According to HSE, hexagonal NaAgF2 (P63/mmc) has a theoretical E_gap of 3.48 eV.